Calculated properties

an extra V atom in amorphous WN, relaxed from the largest voids, mean over sites | RPBE on r2SCAN geometries (remark: not checked against measurements; a learned potential made the glass) | insertion energy relative to bulk V -0.76 eV
interstitial Al in amorphous ZrO2, charge +3, Fermi level at the gap centre, ⟨lowest-energy site⟩ averaged over the simulation cells | PBEsol on r2SCAN geometries (remark: not checked against measurements; a learned potential made the glass) | insertion energy relative to bulk Al -4.08 eV | solution energy relative to an isolated Al atom -7.89 eV
Si2N2O (amorphous), one N2 molecule, site of lowest insertion energy in one supercell, nearest atom of the unperturbed glass 2.48 Å from its center, tightest contact N–O 2.48 Å | rev-vdW-DF2 on r2SCAN+rVV10 geometries (remark: not checked against measurements; a learned potential made the glass; for the intact gas, which may also react with the glass) | insertion energy (from the gas phase, negative when bound) 0.70 eV
extra La atom in hydrogenated amorphous silicon carbide (SiC:H) with 42% H, charge +2, Fermi level at the gap centre, ⟨lowest-energy site⟩ averaged over the simulation cells | PBEsol on r2SCAN geometries (remark: not checked against measurements; the glass is a bond-switching model; charge or spin leaves the guest in some cells) | insertion energy relative to bulk La 1.74 eV | solution energy relative to an isolated La atom -3.00 eV
molybdenum phosphide in #187, Al substitutional on Mo (Al_{Mo}) | optB86b-vdW on r2SCAN geometries (remark: not checked against measurements) | solution energy of Al relative to bulk Al and bulk Mo 2.25 eV
interstitial Cu in amorphous MgSiO3, net charge 0, mean of per-cell minimum-energy sites | HSE06 on r2SCAN geometries (remark: not checked against measurements; a learned potential made the glass; the glass settled further in some cells) | solution energy relative to an isolated Cu atom -0.55 eV
OsAl in #221, one N atom captured by the Os monovacancy, N coordinated by 2 Al and 3 Os, vacancy formation energy included, N from NH3 releasing H2, removed Os referenced to elemental Os | r2SCAN meta-GGA (remark: not checked against measurements) | E_sol (no ZPE) 2.89 eV | zero-point-corrected energy of solution ΔE_sol 2.48 eV
Al3O3N (amorphous), one He atom, site of lowest insertion energy in one supercell, nearest atom of the unperturbed glass 2.18 Å from its center, tightest contact He–Al 2.20 Å | rev-vdW-DF2 on r2SCAN+rVV10 geometries (remark: not checked against measurements; a learned potential made the glass) | insertion energy (from the gas phase, negative when bound) 0.41 eV
Ti2AlC in #194, Si substitutional on Al (Si_{Al}) | r2SCAN meta-GGA (remark: not checked against measurements) | solution energy of Si relative to bulk Si and bulk Al -0.25 eV
amorphous SiO2 with one OH group to six Si (modelled as Si36O75H6), one N2 molecule, at one cell's lowest site, centred 3.08 Å from the nearest atom of the undisturbed glass, closest contact N to H 2.91 Å | rev-vdW-DF2 on r2SCAN+rVV10 geometries (remark: not checked against measurements; the glass is a bond-switching model) | insertion energy (from the gas phase, negative when bound) -0.21 eV
extra Ca atom in organosilicate glass (SiCOH) with one methyl group to each Si, charge +2, Fermi level at the gap centre, ⟨lowest-energy site⟩ averaged over the simulation cells | r2SCAN+rVV10 on r2SCAN geometries (remark: not checked against measurements; the glass is a bond-switching model) | insertion energy relative to bulk Ca -0.97 eV | solution energy relative to an isolated Ca atom -3.21 eV
titanium diboride in #191, Al interstitial (Al_{i}) | optB86b-vdW on r2SCAN geometries (remark: not checked against measurements; may not be converged with the cell's size; it pushes an atom of B off its site) | E_sol(Al) vs. bulk Al 9.25 eV